Calculated properties

formula; symmetry; case; method; remark; result
Ge2Si; Pmn21; -; DFT-LDA; -; hole eff. mass (directional harmonic avg.) 0.115 m_0
Si3Sn; Fmm2; biaxial ε∥ = -1.5%, (010) plane; GGA-PBE; -; volume per atom 24.8 Å³ per atom
AlB3Cr; Cm; (001)-plane biaxial strain: -3%, cell clamped out of plane; GGA-PBE; doubtful; DOS near EF (about ±0.2 eV) 0.165 states/eV per atom
HfSSe; P3m1; -; r2SCAN+D3(BJ)-ATM; -; volume per atom 24.0 Å³ per atom
HfO4Zr; P21/m; strained +2.25% in shear between [100] and [010]; GGA-PBE; -; "strain energy 1.000 meV atom⁻¹; shear stress 1.248 GPa"
Mn3Sn; P63/mmc; biaxial ε∥ = +1%, (0001) plane; GGA-PBEsol; -; total magnetic moment per atom 1.26 μ_B/atom
C4GeSi3; P3m1; at 20 GPa; GGA-PBE; -; hole eff. mass (directional harmonic avg.) 0.657 m_0
BInN2; P3m1; at the lattice parameters of GaBN2; r²SCAN; -; hole eff. mass (directional harmonic avg.) 0.684 m_0